First-principles data

| Formula | Case | Theory | Remark | Ead (negative = bound) [eV] |
|---|---|---|---|---|
| Ir(acac)3 adsorbed on Ir(111) precovered with 1.9 acac per nm² | 1.61 nm² cell, acac: acetylacetonate | rev-vdW-DF2 | this method missed its lab check on clean surfaces | -1.05 |